First-principles data

monoclinic Ga₃Al₃AsP₅ [Cm, No. 8]
functional: revPBE+D3(BJ)
remark: doubtful: it includes the strain energy of another functional's geometry
formation energy per atom: -0.42 eV atom⁻¹

tetragonal La₄Mn₂FeCoSn₄ [I4̄2m, No. 121]
functional: MACE-MPA-0 (machine-learned potential)
formation energy per atom: -0.39 eV atom⁻¹

monoclinic HfO2 [P21/c]
functional: PBE
formation energy per atom: -3.46 eV atom⁻¹
experiment: formation enthalpy -3.93 eV/atom (monoclinic, 298 K)

monoclinic MgAs₂O₆ [C2/m, No. 12]
functional: SCAN
remark: doubtful: it includes the strain energy of another functional's geometry
formation energy per atom: -1.65 eV atom⁻¹

Ti2GaAs3 [P-6m2]
functional: PBE
formation energy per atom: -0.51 eV atom⁻¹

beta-AlGaO₃
functional: SevenNet-l3i5+D3(BJ) (machine-learned potential)
formation energy per atom: -2.48 eV atom⁻¹

orthorhombic tin monosulfide [Pnma, No. 62]
functional: PBE
formation energy per atom: -0.49 eV atom⁻¹
experiment: formation enthalpy -100 kJ/mol, or -0.5182 eV/atom (298 K)

monoclinic CuGaSTe [Pm, No. 6]
functional: PBE+D3(BJ)
formation energy per atom: -0.14 eV atom⁻¹

hexagonal ordered InSe₀.₅S₀.₅ [P6̄m2, No. 187]
functional: PBEsol+D3(BJ)
remark: doubtful: it includes the strain energy of another functional's geometry
formation energy per atom: -0.49 eV atom⁻¹

orthorhombic ordered In₀.₅Ga₀.₅Te [I222, No. 23]
functional: optB86b-vdW
remark: doubtful: it includes the strain energy of another functional's geometry
formation energy per atom: -0.25 eV atom⁻¹

W2Se3S [Cm]
functional: PBE+D3(BJ)
formation energy per atom: -0.66 eV atom⁻¹

monoclinic Bi₂InSbTe₆ [Cm, No. 8], atomically thin sheet, 1 layer
functional: PBE+D3(BJ)
formation energy per atom: -0.11 eV atom⁻¹

orthorhombic ordered Sn₀.₃₇₅Ge₀.₃₇₅Si₀.₂₅ [Fmm2, No. 42]
functional: LDA
formation energy per atom: 0.08 eV atom⁻¹

tistarite (titanium(III) oxide)
functional: r²SCAN
formation energy per atom: -3.17 eV atom⁻¹
experiment: formation enthalpy -1521 kJ/mol (trigonal, 298 K)

orthorhombic Cs₄Ag₂SbBi [Amm2, No. 38]
functional: PBE
formation energy per atom: -0.38 eV atom⁻¹

orthorhombic CuVSSe [Pmm2, No. 25]
functional: PET-OMat-S (machine-learned potential)
formation energy per atom: -0.45 eV atom⁻¹

Na4Ag4SeSTe2 [I4mm]
functional: PET-MAD-S 1.6 (machine-learned potential)
formation energy per atom: -0.69 eV atom⁻¹

rhombohedral YLuZn₁₇ [R3m, No. 160]
functional: AM05
formation energy per atom: -0.26 eV atom⁻¹

tetragonal ordered Sn₀.₅Si₀.₅ [I4̄m2, No. 119]
functional: optB86b-vdW
remark: doubtful: it includes the strain energy of another functional's geometry
formation energy per atom: 0.16 eV atom⁻¹

Mn2SbBi [P-6m2]
functional: PBE
formation energy per atom: 0.11 eV atom⁻¹

TaNb2CN2 [P3m1]
functional: PET-OMat-S (machine-learned potential)
formation energy per atom: -0.89 eV atom⁻¹

monoclinic lanthanum yttrium oxide [C2/m, No. 12]
functional: LDA
formation energy per atom: -3.79 eV atom⁻¹

tetragonal Al₃Sn [I4/mmm, No. 139]
functional: PBEsol
formation energy per atom: 0.12 eV atom⁻¹

orthorhombic CaSnTa₂O₇ [Imma, No. 74]
functional: PBEsol
formation energy per atom: -2.72 eV atom⁻¹

rhombohedral Bi₂Te₂Se [R3̄m, No. 166], atomically thin sheet, 1 layer
functional: rev-vdW-DF2
remark: doubtful: it includes the strain energy of another functional's geometry
formation energy per atom: -0.23 eV atom⁻¹

orthorhombic antimony trisulfide [Pnma, No. 62], atomically thin sheet, 1 layer
functional: PET-MAD-S 1.6+D3(BJ) (machine-learned potential)
formation energy per atom: -0.27 eV atom⁻¹

rhombohedral Ca₃La₃CdPb [R3̄m, No. 166]
functional: PBEsol
formation energy per atom: -0.22 eV atom⁻¹

tetragonal Al₂MnCu [P4/mmm, No. 123]
functional: PBEsol
remark: doubtful: it includes the strain energy of another functional's geometry
formation energy per atom: -0.24 eV atom⁻¹

2H delafossite copper indium oxide
functional: SevenNet-0+D3(BJ) (machine-learned potential)
formation energy per atom: -1.17 eV atom⁻¹

WMoS2Se2 [Cm], sheet, 1 layer
functional: MACE-MPA-0+D3(BJ) (machine-learned potential)
formation energy per atom: -0.70 eV atom⁻¹

rutile-type CaBr2 [P42/mnm]
functional: PBEsol
formation energy per atom: -2.30 eV atom⁻¹
experiment: CaBr2 (Pnnm): formation enthalpy -683.3 kJ/mol (298 K)

hexagonal ordered Sr₃Al₀.₅Ga₀.₅N₃ [P6̄, No. 174]
functional: PW91
formation energy per atom: -1.01 eV atom⁻¹